WC predicts that Sr₄O₂I₃Br [Cm, no. 8] has a mixing energy relative to Sr₂OI₂ and Sr₂OBr₂ in the Ibam structure of 7.528 meV/atom. DFT-LDA gives Sr₂OIBr [Ima2, no. 46] (remark: doubtful: it includes the strain energy of another functional's geometry) a mixing energy relative to Sr₂OI₂ and Sr₂OBr₂ in the Ibam structure of 11.40 meV/atom.